| compound | space group | functional | theoretical band gap [eV] |
|---|---|---|---|
| CeRh2Sn | Amm2 | DFT-r2SCAN | 0.0 |
| Rb6MgCl8 | Fm-3m | DFT-HSE06 | 5.9 |
| TaRbFr2Po4 | I-42m | DFT-HSE06 | 1.8 |
| MgBa4Ge2N6 | Fddd | DFT-HSE06 | 2.8 |
| LiKSb2S4 | Cmcm | DFT-r2SCAN | 0.5 |
| zirconium cobalt hydride (ZrCoH3) | Cmcm | DFT-HSE06 | 0.0 |
| Sn2PtOsNb2 | I-42d | DFT-HSE06 | 1.0 |
| Au6Cs4S5 | P31m | DFT-HSE06 | 3.1 |
| Ba2NiAuAs2 | P-6m2 | r2SCAN+rVV10 | 0.0 |
| C8H9NO | P-1 | DFT-HSE06 | 4.4 |
| TcCl2F2 | Immm | DFT-HSE06 | 2.5 |
| C7H5BrClNO2 | P1 | DFT-HSE06 | 4.4 |
| Pu3LiK4O12 | Im-3m | DFT-HSE06 | 2.3 |
| BaY2ZnO5 | Pnma | DFT-HSE06 | 4.7 |
| SnLaCsI6 | P312 | DFT-HSE06 | 3.4 |
| Nb3Ni | Cmmm | DFT-r2SCAN | 0.0 |